r2SCAN+D3(BJ) predicts that InSeS2 in P1, no. 1 has a heat of formation of -0.42 eV per atom.
DFT-PBEsol gives Zn2STe in P3m1 (-2.4% biaxial strain in the (11-20) plane) a strain-induced change in total energy of 9.285 meV atom⁻¹ and an average in-plane stress (tensile positive) of -2.627 GPa.
DFT (LDA) gives ZrTaNb2 in Fm-3m, no. 225 a heat of formation of 0.07 eV per atom.
DFT-HSE06 predicts that Ca2RuNiGe2 in P-4m2, no. 115 has a volume of 19.6 Å³/atom.
DD-r2SCANH gives SrMg2P2O8 in P-3 a calculated VBM–CBM gap of 9.19 eV.
MS-B86bl predicts that Al6Si5 in R-3c, no. 167 (-0.8% (0001) biaxial strain) has a strain-induced change in total energy of 1.307 meV atom⁻¹ and an average in-plane stress (tensile positive) of -1.343 GPa.
DFT-PBEsol gives Co2NiAl3 in P4/mmm, no. 123 a lowest zone-center optical phonon frequency (negative if imaginary) of 161.7 cm-1.
SCAN+rVV10 gives Mn4Al3Si in P4/mmm, no. 123 an average DOS within approximately ±0.2 eV of the Fermi level of 0.751 states/eV per atom, a spin polarisation of the electronic states near the Fermi level of -55.94 % and a max. atomic spin moment m_s of 2.654 μ_B.
HISS+SOC predicts that Mo4GaGe in P4/mmm, no. 123 has an average DOS within approximately ±0.2 eV of the Fermi level of 0.554 states/eV per atom.
DFT-r2SCAN predicts that CrB-type YSi (+3% (100) biaxial strain) has a distance from Si to its farthest first-shell neighbor of 2.563 Å and a lattice strain perpendicular to the (100) planes of -1.814 %.
DFT-r2SCAN gives WSi3C4 in Amm2, no. 38 (-4.5% (001) biaxial strain) a distance from Si to its farthest first-shell neighbor of 1.931 Å and a lattice strain perpendicular to the (001) planes of 3.860 %.
DFT-PBEsol predicts that ordered CsMgP0.5Sb0.5 in P4mm, no. 99 has a volume of 31.7 Å³/atom.
BLYP gives ordered Mg0.5Cd0.5Sc in Fm-3m, no. 225 a calculated VBM–CBM gap of 0.00 eV.
DFT-PBEsol gives IrS2 in P42/mnm, no. 136 a lowest zone-center optical phonon frequency (negative if imaginary) of -109.5 cm-1.
DFT-PBEsol gives Al3P2As in Imm2 (+1.6% biaxial strain in the (001) plane) a calculated E_g (direct) of 1.493 eV.
DFT-PBEsol predicts that Sc4S in R-3m, no. 166 (P = 0.5 GPa) (remark: without LO-TO splitting) has a top zone-centre optical mode of 364 cm-1.
PBEsol+DMFT predicts that ZnLaNi2As2 in P-3m1 (on the lattice of MgLaNi2As2) has a maximum long-time d-shell magnetic moment in the paramagnetic phase of 0.077 μ_B, a maximum instantaneous local moment of a d shell of 0.954 μ_B and a quasi-particle mass in units of the bare band mass of 1.248.
DFT-PBEsol predicts that ordered ScSe0.5S0.5 in R-3m, no. 166 has a ħω_p,c of 2.783 eV, a ⟨ρλ⟩ (orientational average) of 16.02 10⁻¹⁶ Ω m², a product of resistivity and electron mean free path in the ab plane of 13.06 10⁻¹⁶ Ω m², a ρλ product along [001] of 29.34 10⁻¹⁶ Ω m², an energy relative to the R3m phase of 14.70 meV atom⁻¹ and a ν_H of 0.281.
MVS predicts that Y2Mn2CoCuGe4 in C222, no. 21 has an average DOS within approximately ±0.2 eV of the Fermi level of 0.416 states/eV per atom and a max. atomic spin moment m_s of 3.687 μ_B.
DFT-r2SCAN predicts that LaLuZrGa2 in I-4m2, no. 119 (remark: without LO-TO splitting) has a top zone-centre optical mode of 207 cm-1.
DFT-HSE06 gives ZrVN in P3m1, no. 156 a θ_D^el of 510.9 K.
MACE-MPA-0 (machine-learned potential) gives ordered HgS0.5Se0.25Te0.25 in I-42m, no. 121 a heat of formation of -0.16 eV per atom.
PBEsol+U gives ScZn2SbO6 in R3, no. 146 a mean electronic dielectric constant ε_∞ of 4.464, a directionally averaged long-wavelength refractive index of 2.113 and an optical birefringence (extraordinary minus ordinary) of -0.022.
WC predicts that Ba2Sc2O5 in P4/mmm, no. 123 has a calculated E_g (direct) of 1.552 eV.